First-principles data

PBEsol+D3(BJ) gives ordered In0.25Ga0.75P (Pmm2, No. 25) a volume of 21.2 Å³/atom. TM gives Co1 Ir1 Nb1 (P63/mmc, No. 194) (at a pressure of 4 GPa) a volume of 13.5 Å³/atom.